r2SCAN+rVV10 on r2SCAN geometries predicts that decohesion at a (001) layer of ruthenium atoms substituting for molybdenum in moly disilicide (MoSi2) (space group I4/mmm) (C11b structure, 2.44 Ru per nm² or 1 per 4 primitive cells of the plane, neutral cell, cut between atomic planes 1.33 Å apart, with Si outermost on both sides) (remark: not checked against measurements) has a segregation energy per Ru atom from the bulk to the relaxed fracture surface (negative for an embrittler) of -0.79 eV, a relative change in relaxed cleavage energy compared with the pristine crystal of -5.6 % and an energy per unit cross-sectional area to cleave into two relaxed surfaces of 5.17 J m⁻².

PBEsol on HSE06 geometries predicts that Os at the Al position in α-aluminum(III) oxide (charge +2, spin 3/2, about C3 symmetry, nucleus: Al with 6 O at 1.84 to 1.98 Å, 3.52 Å from the atom with the most spin, mean of 3 alike) (remark: the isotropic part lacks core polarization) has an a_iso(²⁷Al) of 2.11 MHz and an axial part b of the aluminum-27 hyperfine interaction (A∥ = A_iso + 2b) of 0.63 MHz.

RPBE//r2SCAN+rVV10 gives the reaction HCl(g) → Cl(surface) + 1/2 H2(g) on initially bare Si(111), with adatoms and rest atoms (2×2), after adsorbing 15.6 Cl per nm² (1.53 nm² cell) (remark: r2SCAN+rVV10 missed its lab check on metals; a rebuilt layer, which a real surface needn't reach) an average ΔE of reaction over the coverage range from zero to the present coverage of -0.68 eV.

rev-vdW-DF2 predicts that the reaction CH3OH* → CH2OH* + H* on Ru(0001) precovered with 5.9 Cl per nm² (1.02 nm² cell) (remark: not checked against measurements) has a ΔrE for separately adsorbed species of 0.22 eV.

r2SCAN+rVV10 predicts that a neutral N atom on P's site in adsorbate-free GaP(110) (1.25 nm² cell) (remark: this method missed its lab check) has a segregation energy from the sixth atomic layer to the top atomic layer, negative if favourable of -0.25 eV, a 6th-to-2nd-layer segregation energy, negative when segregation is favoured of -0.28 eV, an energy change on moving the atom from the sixth layer to the third layer of 0.07 eV and a fourth-layer segregation energy, referenced to the sixth layer, negative if favourable of -0.03 eV.

DFT (r2SCAN) gives a Ga atom (neighbours O at 1.86, 1.96, 1.98 and 2.14 Å; H at 1.62 Å; nearest metal Ga at 3.07 Å; 1.62 Å from the defect) at interstitial H (charge -1; as H on metal; nearest metals Ga at 1.6 Å, Ga at 1.9 Å, Ga at 2.9 Å, Ga at 3.0 Å and Ga at 3.4 Å) in Ga2O3 (amorphous) (remark: not checked against measurements; a learned potential made the glass; usually not the lowest form at this charge; includes a lasting rearrangement of the glass; without the cell's charged background, about 0.2 eV higher per unit of positive charge; with the core hole its sign may differ) an initial-state chemical shift of the Ga 1s binding energy from its mean in the defect-free film of -0.13 eV and an initial-state gallium 1s core-electron binding energy minus that of the same atom without the defect of -0.09 eV.

DFT (r2SCAN) gives a-InGaZnO (In:Ga:Zn = 3:1:1) with one O atom replaced by F (charge +1, as a fluoride ion, with F bonded to In at 2.25 Å, In at 2.26 Å, In at 2.29 Å, In at 2.50 Å) (remark: a learned potential made the glass) a harmonic wavenumber of the highest localised defect vibration (host immobilised) of 340 cm-1 and a Bader charge q_Bader of that F of -0.81 e.

rev-vdW-DF2//r2SCAN+rVV10 gives initially bare 4H-SiC(11-20) after adsorption of 18.6 Cl per nm² (1.07 nm² cell) (remark: a rebuilt layer, which a real surface needn't reach; r2SCAN+rVV10 missed its lab check on level shifts) a change in the vacuum level from the unmodified surface, with potentials aligned deep in the slab of -0.12 eV.

r2SCAN+rVV10//rev-vdW-DF2 predicts that the loss of one H atom from adsorbed CH2C(C)NCCHN to the Co/Si-terminated CoSi2(110) surface, leaving CHC(C)NCCHN* and H* (remark: not checked against measurements) has a ΔrE for separately adsorbed species of 0.18 eV.

HSE06 on r2SCAN geometries predicts that an O atom (bonded to 3 Ga; 2.62 Å from the defect) at an O vacancy holding two H (charge 0; as two H on metals; the missing O was bonded to 2 Ga and 1 Zn; nearest metals Ga at 1.8 Å, Zn at 2.0 Å, Zn at 3.0 Å, Zn at 3.1 Å and Ga at 3.2 Å) in amorphous Ga-Zn oxide (Ga:Zn = 1:1) (remark: such values missed their lab check; a learned potential made the glass; includes a lasting rearrangement of the glass) has an oxygen-17 quadrupolar coupling C_Q of 5.07 MHz.

CCSD(T)//ωB97X-D3(BJ) predicts that the gas-phase dissociative ionization e⁻ + La(NH2)(NMe2)2 → La(NMe2)2 + NH2⁺ + 2 e⁻ (remark: not checked against measurements) has a thermochemical threshold at 0 K of 15.04 eV.

PBEsol ΔSCF on r2SCAN+rVV10 geometries gives an O atom (in GeH3O3; bonded to 2 O) of the adsorbed product of the step O-GeH3* + O3 → O-GeH2(OOOH)* (earlier: Ge2H6 binds at O-H and loses GeH3 as GeH4; GeH3 = germyl) on SiO2(101) (α-cristobalite, single SiOH: 4.9 nm⁻²) (coverage 0.61 per nm²) (remark: its lab check passed, but had no case like this; the product may have lower forms; less sure, as electrons probably drifted into a level that the hole pulls down) an O 1s binding energy (referenced to the vacuum level of the adsorbate-free surface, calibrated to one measured line) of 541.05 eV and an O 1s BE shift from the substrate signal of 3.11 eV.

HISS + one-dimensional multiphonon theory with HSE06 coupling predicts that Ca on Al's site next to interstitial H in wurtzite AlN (space group P63mc) (net spin 1 μB at charge -1 and 0 μB at charge -2) (remark: one charge is never the lowest (negative U); the pair isn't bound at some charges; such values missed their lab check badly, and real capture can be far faster) has an electron capture cross section by direct multiphonon emission at 300 K for the defect in charge state -1 of 1.8e-21 cm².

DD-RSH-CAM predicts that O at the S position in stibnite diantimony trisulfide (on the 4c site with 3 Sb neighbours at a mean 2.63 Å) (remark: this charge state isn't settled) has a shortest O–S separation, defect charge +2 of 1.65 Å, an O off-site displacement, q = +2 of 1.41 Å, a shortest O–Sb separation, defect charge 0 of 2.01 Å, an O off-site displacement, q = 0 of 0.62 Å, a shortest O–Sb separation, defect charge -2 of 1.97 Å and an O off-site displacement, q = -2 of 0.47 Å.

HSE06 on r2SCAN+rVV10 geometries gives wurtzite AlN with Mg on 8.33% of the cation sites and Ti on 8.33% of the cation sites ((0001) film at -2% biaxial strain, one quasi-random Al40Mg4Ti4N48 cell, uniform polarization reversal through the layered hexagonal structure) a calculated energy band gap (at the transition state) of 2.29 eV.

r2SCAN+rVV10//rev-vdW-DF2 gives the surface reaction SiH2I2* → SiHI2* + H* over CoSi(100) (Co/Si termination) at an iPr-dad coverage of 0.6 per nm² (1.56 nm² cell, iPr-dad: 1,4-diisopropyl-1,4-diazabutadiene) (remark: the same calculation in rev-vdW-DF2 missed its lab check on clean surfaces' barriers; an adsorbed state may be short-lived; it may split as it lands; the slab's lower magnetic state isn't used) an activation energy from the adsorbed reactant of 0.25 eV.

DD-PBE0 on HSE06 geometries gives a F–B defect pair (F_{N}–B_{Ga}) in α-gallium mononitride (charge +1, spin 1/2, about C1 symmetry, nucleus: Ga with 3 N at 1.91 to 1.92 Å and 1 F at 1.97 Å, 3.33 Å from the atom with the most spin) (remark: this charge is never the stable one; the isotropic part lacks core polarization) an isotropic hyperfine parameter a(⁶⁹Ga) of 99.1 MHz and a ⁶⁹Ga anisotropic hyperfine parameter b (A∥ = a + 2b) of 9.71 MHz.

HSE06 on r2SCAN geometries gives O-doped AlP (F-43m, 6.25% of P sites substituted, 1.5×10²¹ cm⁻³) (periodic array of neutral dopants, at the undoped r2SCAN lattice, site symmetry 3m, no spin-orbit coupling) (remark: not checked against measurements; one dopant per cell can't show mixed charge states) a number of free carriers per dopant atom in the host bands of 0.00.

DFT (r2SCAN) predicts that a Ga atom (bonded to 4 O; 3.82 Å from the defect) at an O vacancy holding two H (charge +2; as one H on metal and a hydroxyl; the missing O was bonded to 2 Ga and 2 Zn; nearest metals Ga at 1.7 Å, Ga at 2.3 Å, Zn at 2.4 Å, Zn at 2.5 Å and Ga at 3.5 Å) in amorphous Ga-Zn oxide (Ga:Zn = 2:1) (remark: not checked against measurements; a learned potential made the glass; without the cell's charged background, about 0.2 eV higher per unit of positive charge; with the core hole its sign may differ) has an initial-state chemical shift of the Ga 1s binding energy from its mean in the defect-free film of 0.18 eV and an initial-state gallium 1s core-electron binding energy minus that of the same atom without the defect of 0.10 eV.

harmonic transition-state theory on r2SCAN+rVV10//rev-vdW-DF2 gives the reaction Ir(EtCp)(chd)* → Ir(cyclo[C(CHCH3)CHCHCHCH])(chd)* + H* on Ir(111) precovered with 5.6 CO per nm² (1.61 nm² cell, chd: 1,3-cyclohexadiene) (remark: the same calculation in rev-vdW-DF2 missed its lab check on clean surfaces' barriers; may be too fast, as any rise to the separated fragments isn't counted) a log₁₀ of the forward rate constant kf (s⁻¹) at 200 °C of 6.0, a log₁₀ of the forward rate constant kf (s⁻¹) at 300 °C of 7.2 and a log₁₀ of the forward rate constant kf (s⁻¹) at 400 °C of 8.0.

DFT (r2SCAN) gives NbAl3 (space group I4/mmm) (D022 structure, under a constant hydrostatic pressure of 4 GPa, in tension along [001], other stresses relaxed, stress and strain counted from the hydrostatic state) an ε_trans along [100] at ε_axial = +15% of -1.3 %.

HSE06 on r2SCAN geometries predicts that a Ga atom (bonded to 4 O; 3.60 Å from the defect) at an O vacancy holding two H (charge 0; as two H on metals; the missing O was bonded to 2 In, 1 Ga and 1 Zn; nearest metals In at 2.0 Å, Ga at 2.3 Å, Zn at 2.6 Å, In at 2.6 Å and Zn at 3.5 Å) in underdense amorphous InGaZnO4 of density 4.75 g/cm³ (remark: such values missed their lab check; a learned potential made the glass; includes a lasting rearrangement of the glass) has a quadrupole interaction constant C_Q of the ⁷¹Ga nucleus of -18.6 MHz.

TASK predicts that an O vacancy with added 2 H near the interface of amorphous Al2O3 on amorphous SiO2 (2.6 Å into the amorphous Al2O3 from interface 1) (remark: one site in one model; the passivant doesn't stay bonded at the defect; includes a wider rearrangement of the stack; the same calculation in HSE06 missed its lab check) has a thermodynamic transition level ε(+2/0) relative to the valence band maximum of amorphous Al2O3 of 2.71 eV.

DFT (r2SCAN) gives a Ti–Mg defect pair (Ti_{Hf}–Mg_{Hf}) in monoclinic hafnium(IV) oxide (space group P21/c) (charge -2) (remark: such values missed their lab check) an initial-state ΔBE(O 1s) vs. defect-free crystal (single atom at r = 0.6 Å from defect center) of -0.19 eV, an initial-state ΔBE(O 1s) vs. defect-free crystal (single atom at r = 2.3 Å from defect center) of -0.17 eV, an O 1s binding energy shift from the defect-free crystal in the initial-state approximation, for one atom 2.4 Å from the defect centre (lower value of 2 site types at this distance) of -0.81 eV, an initial-state O 1s core-level binding energy shift relative to the pristine crystal for an atom 2.4 Å from the defect center (higher value of 2 inequivalent site types at that distance) of -0.15 eV, an O 1s BE shift vs. the defect-free crystal in the initial-state approximation (single atom 2.9 Å from the defect centre, 3rd highest in value of 3 environments at this distance) of -0.95 eV and an oxygen 1s initial-state chemical shift in binding energy, referenced to the perfect lattice, for the atom with the 2nd highest value among 3 distinct kinds lying 2.9 Å from the centre of the defect of -0.83 eV.